First-principles data

Crystal & Symmetry & Case & Method & Atomic volume [Å3/atom] \\
\hline
Y4AsSb2Se & P2/m & - & MS-PBEl & 27.1 \\
CSe2 & P42/mnm, No. 136 & at a pressure of 6 GPa & SevenNet-l3i5+D3(BJ) (machine-learned potential) & 20.0 \\